bare RuAl(110) surface, surface Ru atom (bonded to 6 Al and 4 Ru, and to Si of the adsorbate; level with the adsorbate-free surface's top heavy atom) beside reacted SiCl4 (split into Cl2Si (on Ru) and 2 × Cl (on Al and Ru)), θ = 1.00 nm⁻² by r2SCAN+rVV10 (remark: other products may be lower) => distance from Ru to its nearest bonded Al neighbour 2.51 angstrom, maximum bond distance r_max(Ru–Al) 2.62 angstrom, shortest Ru–Ru bond 2.97 angstrom, largest bond length d(Ru–Ru) 3.01 angstrom, length of the Ru-Si bond to the adsorbed species 2.18 angstrom